Formula	Symmetry	Functional	Result
trigonal Ru$_{7}$La$_{3}$	P321	PET-MAD, harmonic, on a structure that the potential relaxed and DFT didn't	frequency of the softest zone-centre optic mode with a machine-learning interatomic potential (negative when imaginary) 7 cm-1; ML-potential frequency of the top Gamma-point phonon excluding the LO shift 267 cm-1; lowest vibrational wavenumber among modes that double the unit cell (machine-learned force field, negative when imaginary) -15 cm-1; most negative phonon frequency (MLIP, 0 if no imaginary modes) -15 cm-1; maximum phonon frequency (machine-learning potential) 267 cm-1
monoclinic Cu$_{2}$Nb$_{2}$B	C2/m	PET-MAD, harmonic, on a structure that the potential relaxed and DFT didn't	frequency of the softest zone-centre optic mode with a machine-learning interatomic potential (negative when imaginary) 19 cm-1; ML-potential frequency of the top Gamma-point phonon excluding the LO shift 684 cm-1; lowest vibrational wavenumber among modes that double the unit cell (machine-learned force field, negative when imaginary) 8 cm-1; most negative phonon frequency (MLIP, 0 if no imaginary modes) 0 cm-1; maximum phonon frequency (machine-learning potential) 684 cm-1; MLIP-predicted mean phonon wavenumber 248 cm-1
Pt2O3	Cmc21	PET-MAD, harmonic, on a structure that the potential relaxed and DFT didn't	frequency of the softest zone-centre optic mode with a machine-learning interatomic potential (negative when imaginary) -25 cm-1; ML-potential frequency of the top Gamma-point phonon excluding the LO shift 731 cm-1; lowest vibrational wavenumber among modes that double the unit cell (machine-learned force field, negative when imaginary) -25 cm-1; most negative phonon frequency (MLIP, 0 if no imaginary modes) -25 cm-1; maximum phonon frequency (machine-learning potential) 744 cm-1
monoclinic Sn$_{2}$ZnSb$_{2}$	C2	PET-MAD, harmonic, on a structure that the potential relaxed and DFT didn't	frequency of the softest zone-centre optic mode with a machine-learning interatomic potential (negative when imaginary) 45 cm-1; ML-potential frequency of the top Gamma-point phonon excluding the LO shift 200 cm-1; lowest vibrational wavenumber among modes that double the unit cell (machine-learned force field, negative when imaginary) 31 cm-1; most negative phonon frequency (MLIP, 0 if no imaginary modes) 0 cm-1; maximum phonon frequency (machine-learning potential) 201 cm-1; MLIP-predicted mean phonon wavenumber 127 cm-1